First-principles data

Formula & System & Method & Remark & Result \\
\hline
the reaction [IrCl3]2(g) → 2 Ir(s) + 3 Cl2(g) & - & rev-vdW-DF2 & this method missed its lab check, putting depositions too far uphill & electronic reaction energy ΔEr 1.34 eV; free energy change of the reaction at 200 °C, 1 bar of each gas 0.10 eV; free energy change of the reaction at 300 °C, 1 bar of each gas -0.14 eV; free energy change of the reaction at 400 °C, 1 bar of each gas -0.37 eV \\
gas-phase dissociation MnMe(CO)4⁺ → Mn(CO)4⁺ + CH3 & - & ωB97M-V//ωB97X-D3(BJ) & not checked against measurements; far from the other functionals; a ground state's spin is unsure & fragmentation energy at 0 K 1.24 eV \\
isolated slab with 8 metal-atom layers built from bulk ferroelectric Pca21 Hf0.5Zr0.5O2 in the (101) orientation & Ps along c, interleaved Hf and Zr atomic layers, nothing adsorbed & r²SCAN+rVV10 & not checked against measurements & average bond distance in metal layer 7 counting from the positively polarised surface 2.107 Å; average bond distance in metal layer 8 counting from the positively polarised surface 2.060 Å \\
Cl-terminated Si0.5Ge0.5(100)-(2×1) surface with one Cl per dimer atom & etch step (*Si)SiCl3 → *SiCl + SiCl2(g) (SiCl2 leaving; once the site has reacted with 2 Cl2), 1.22 nm^2 surface supercell & RPBE//r²SCAN+rVV10 & r2SCAN+rVV10 missed its lab check on barriers; a better way to the gas may need less; includes the strain of a crowded layer; one random arrangement of the alloy & effective activation energy Ea,eff (largest uphill climb from any state to a later one, desorption included) 0.52 eV \\